| formula | space group | case | theory | remark | result | experiment |
|---|---|---|---|---|---|---|
| Cl1 P7 Th3 Y1 | #1 | pair in the close arrangement | SevenNet-0 (machine-learned potential) | - | pair interaction energy (negative = attractive) 0.498 eV | - |
| h-gallium(II) telluride | - | freestanding sheet, 1 layer thick | PBE+D3(BJ) | - | formation energy per atom -0.2 eV/atom | - |
| Mn3Ni6InGa2 | P-3m1 | (10-10) surface, 3.6 Å film | DFT-PBE | - | net spin moment 1.1 μ_B/atom | - |
| beta-Ge3N4 | P63/m | neutral Ge vacancy, 28-atom cell | DFT-PBEsol | - | average outward displacement of the defect's nearest neighbors 0.003 Å; maximum host-atom displacement Δr_max 0.374 Å | - |
| Al5As4Sb | Cm | S substituting for As (site 1 of 4), 1 in 12 | DFT-PBEsol | doubtful | total spin magnetic moment of the cell 0.001 μB; largest local spin magnetic moment μ_spin 0.000 μB | - |
| zirconium ruthenium phosphide (ZrRuP) | #62 | (010) surface plane, 7.7 Å thick | DFT (LDA) | - | E_vac − EF 4.4 eV | - |
| C1 Ta1 W1 | #156 | substitutional boron on the carbon site, 1 out of 9 | DFT-r2SCAN | - | ΔE_sub -0.1 eV | - |
| ordered Mg0.5Zn0.5SnO3 | #146 | neutral antisite tin on the magnesium sublattice, 40-atom supercell, elemental reference states | SevenNet-0 (machine-learned potential) | - | energy of formation 4.4 eV | - |
| Pb1 Se5 Sn4 | #139 | (100) surface plane, 6.3 Å thick | r2SCAN+rVV10 | - | E_vac − EF 4.3 eV | - |
| C3 N3 Nb1 Ti5 | #8 | - | PET-OMat-S (machine-learned potential) | - | formation energy per atom -1.3 eV/atom | - |
| hcp iron | #194 | (10-11) surface plane, 9.3 Å thick | MEAM (force field) | - | surface energy σ 2.3 J/m^2 | Fe (phase not stated): mean surface energy 1.95 J/m² (crystal-vapour) |
| SnGe4Si | P3m1 | - | DFT-PBEsol | - | lattice parameter along the a axis 4.090 Å; c 10.04 Å; density 4.991 g cm⁻³; average nearest-neighbour interatomic distance 2.466 Å; shortest distance between non-H atoms 2.411 Å | - |
| Mn1 Mo1 | #65 | (100) surface plane, 9.3 Å thick | PET-OMat-S (machine-learned potential) | - | surface energy σ 2.7 J/m^2 | - |
| rock salt lead(II) selenide | #225 | (001) surface plane, 12.5 Å thick | DFT (LDA) | - | CBM depth below vacuum 3.9 eV | PbSe (Fm-3m): electron affinity 4.2 eV |
| NiAs-type BiNi | P63/mmc | (10-10) surface, 14.2 Å film | PET-OMat-S (machine-learned potential) | - | surface energy σ 0.8 J/m^2 | - |
| Ga2TeSe | R3m | sheet, 3 layers | PBE+D3(BJ) | - | harmonic average of the effective mass of holes over crystal directions 1.209 mₑ | - |
| Ge2 N4 Sn1 | #11 | - | DFT (LDA) | - | ω_max(Γ) of the simulation cell 897.7 cm⁻¹; energy relative to the composition-weighted average of Sn3N4 and Ge3N4 in their P63/m forms 35.85 meV atom⁻¹ | - |
| Au4 Y3 | #148 | neutral gold-site vacancy (site 3 of 3), simulation box of 28 atoms | DFT-r2SCAN | - | density of electronic states g(E) within roughly 0.4 eV on either side of the Fermi level 0.616 states/eV per atom | - |
| ordered Ge0.8Si0.2 | #12 | - | rev-vdW-DF2 | - | cell volume per atom 23 Å³/atom | - |
| ordered KCl0.5Br0.5 | #166 | (11-20) surface plane, 9.0 Å thick | DFT-PBE | doubtful: it includes the strain energy of another functional's geometry | surface energy σ 0.2 J/m^2 | - |
| BeMgO2 | P3m1 | neutral Be-on-Mg antisite, 36-atom cell | DFT-PBE | - | average outward displacement of the defect's nearest neighbors -0.212 Å; maximum host-atom displacement Δr_max 0.217 Å | - |
| chromium tantalate (CrTaO4) | #65 | biaxially strained by -3% in the (001) plane (tetragonal {001}) | DFT-PBE | - | largest local spin magnetic moment μ_spin 2.770 μB | - |
| In2GaN3 | P3m1 | Cd substituting for In (site 1 of 4), 25% Cd | SCAN | doubtful: the moment doesn't fit the electron count, so bands are partly filled on this k-mesh | total spin magnetic moment of the cell 0.688 μB; largest local spin magnetic moment μ_spin 0.293 μB | - |
| Ga6P5As | C2 | (100) surface, 11.8 Å film | HSE06@PBE | - | calculated E_gap 1.7 eV | - |